Computed values

We ran DFT-LDA on a dilute Mn solute in Zr15MnSi16 [C2] (remark: with the Mn on Si) and found that its dissolution energy of the dopant is 0.96 eV, its dopant solution energy at the solubility limit is 1.03 eV, its change in supercell volume induced by a single dopant atom is 1.0 Å^3 and its vacancy–solute binding energy Eb is -0.43 eV.